cubic TaOsSb in F-43m, cubic
functional: OFR2
remark: doubtful: it includes the strain energy of another functional's geometry
formation enthalpy: -0.31 eV/atom

orthorhombic Mo2CoRh5 in Amm2, orthorhombic
functional: r²SCAN
remark: doubtful: it includes the strain energy of another functional's geometry
formation enthalpy: -0.20 eV/atom